Computed values

| crystal | symmetry | functional | result |
|---|---|---|---|
| Ag14ZnAl | Amm2, No. 38 | r2SCAN meta-GGA | n(Ag 4d) per atom summed over filled states 9.9; barycentre of the filled part of the Ag 4d band referenced to the Fermi energy -4.92 eV; n(Zn 3d) per atom summed over filled states 10; barycentre of the filled part of the Zn 3d band referenced to the Fermi energy -7.69 eV; n(Al 3p) per atom summed over filled states 2.8; barycentre of the filled part of the Al 3p band referenced to the Fermi energy -3.43 eV |
| zinc fluoroberyllate (ZnBeF4) | I-4, No. 82 | r2SCAN meta-GGA | n(Zn 3d) per atom summed over filled states 10; zinc 3d band centre (filled states only, valence band top at zero) -2.21 eV; n(F 2p) per atom summed over filled states 5.7; fluorine 2p band centre (filled states only, valence band top at zero) -1.93 eV |
| Nb2ZnIn | P4/mmm, No. 123 | r2SCAN meta-GGA | n(In 5p) per atom summed over filled states 2.6; barycentre of the filled part of the In 5p band referenced to the Fermi energy -3.19 eV |
| Zn2CrF6 | P21/c, No. 14 | r2SCAN+U | n(Zn 3d) per atom summed over filled states 10; zinc 3d band centre (filled states only, valence band top at zero) -6.66 eV; n(Cr 3d) per atom summed over filled states 4.3; chromium 3d band centre (filled states only, valence band top at zero) -1.80 eV; n(F 2p) per atom summed over filled states 5.7; fluorine 2p band centre (filled states only, valence band top at zero) -6.43 eV |
| Ba2Cu2Cd2S5 | C2/m, No. 12 | r2SCAN meta-GGA | n(S 3p) per atom summed over filled states 5.3; sulfur 3p band centre (filled states only, valence band top at zero) -3.08 eV |
| Ir2Al8Ge | C2/m, No. 12 | r2SCAN meta-GGA | n(Ir 5d) per atom summed over filled states 8.1; barycentre of the filled part of the Ir 5d band referenced to the Fermi energy -3.70 eV; n(Al 3p) per atom summed over filled states 2.1; barycentre of the filled part of the Al 3p band referenced to the Fermi energy -4.52 eV; n(Ge 4s) per atom summed over filled states 1.3; barycentre of the filled part of the Ge 4s band referenced to the Fermi energy -8.53 eV |
| C17H15BrF3NO3 | P21, No. 4 | r2SCAN+rVV10 | n(N 2p) per atom summed over filled states 1.9; nitrogen 2p band centre (filled states only, valence band top at zero) -7.90 eV; n(Br 4p) per atom summed over filled states 5.0; bromine 4p band centre (filled states only, valence band top at zero) -1.93 eV; n(F 2p) per atom summed over filled states 5.2; fluorine 2p band centre (filled states only, valence band top at zero) -5.87 eV |
| K3Li2PtF9 | P-3m1 | r2SCAN meta-GGA | n(K 3p) per atom summed over filled states 6.0; potassium 3p band centre (filled states only, valence band top at zero) -10.25 eV; n(Pt 5d) per atom summed over filled states 7.4; platinum 5d band centre (filled states only, valence band top at zero) -3.17 eV; n(F 2p) per atom summed over filled states 5.7; fluorine 2p band centre (filled states only, valence band top at zero) -2.31 eV |
| Ni3Pt2Al4 | C2/m, No. 12 | r2SCAN meta-GGA | n(Ni 3d) per atom summed over filled states 8.9; barycentre of the filled part of the Ni 3d band referenced to the Fermi energy -1.93 eV; n(Pt 5d) per atom summed over filled states 9.0; barycentre of the filled part of the Pt 5d band referenced to the Fermi energy -4.67 eV; n(Al 3p) per atom summed over filled states 2.3; barycentre of the filled part of the Al 3p band referenced to the Fermi energy -4.78 eV |
| C10H8F3NO | P-1, No. 2 | r2SCAN+rVV10 | n(N 2p) per atom summed over filled states 3.3; nitrogen 2p band centre (filled states only, valence band top at zero) -5.99 eV; n(F 2p) per atom summed over filled states 5.1; fluorine 2p band centre (filled states only, valence band top at zero) -6.65 eV |
| Ba8InAl2 | Immm, No. 71 | r2SCAN meta-GGA | n(Ba 5p) per atom summed over filled states 6.0; barycentre of the filled part of the Ba 5p band referenced to the Fermi energy -14.44 eV; n(In 5s) per atom summed over filled states 1.6; barycentre of the filled part of the In 5s band referenced to the Fermi energy -4.74 eV; n(In 5p) per atom summed over filled states 3.6; barycentre of the filled part of the In 5p band referenced to the Fermi energy -0.73 eV |
| La2Pt2Al | C2/c, No. 15 | r2SCAN meta-GGA | n(Al 3p) per atom summed over filled states 2.1; barycentre of the filled part of the Al 3p band referenced to the Fermi energy -2.59 eV |
| CsKNaAs | P-3m1, No. 164 | r2SCAN+rVV10 | n(As 4p) per atom summed over filled states 4.8; arsenic 4p band centre (filled states only, valence band top at zero) -0.40 eV |
| Tl3Rh3NpS8 | R-3m, No. 166 | r2SCAN meta-GGA | n(Tl 6s) per atom summed over filled states 1.8; barycentre of the filled part of the Tl 6s band referenced to the Fermi energy -5.42 eV; n(Tl 6p) per atom summed over filled states 0.9; n(Rh 4d) per atom summed over filled states 7.8; barycentre of the filled part of the Rh 4d band referenced to the Fermi energy -2.85 eV; n(Np 6d) per atom summed over filled states 2.4 |
| TlHoS2 | R-3m, No. 166 | r2SCAN+rVV10 | n(Tl 6s) per atom summed over filled states 1.9; thallium 6s band centre (filled states only, valence band top at zero) -4.63 eV; n(Tl 6p) per atom summed over filled states 0.9; n(Ho 5d) per atom summed over filled states 1.8; n(S 3p) per atom summed over filled states 4.7; sulfur 3p band centre (filled states only, valence band top at zero) -2.65 eV |
| Ba2PrRuO6 | C2/m | r2SCAN meta-GGA | n(Ba 5p) per atom summed over filled states 5.9; barium 5p band centre (filled states only, valence band top at zero) -11.52 eV; n(Pr 5d) per atom summed over filled states 1.5; praseodymium 5d band centre (filled states only, valence band top at zero) -3.04 eV; n(Ru 4d) per atom summed over filled states 5.5; ruthenium 4d band centre (filled states only, valence band top at zero) -4.07 eV |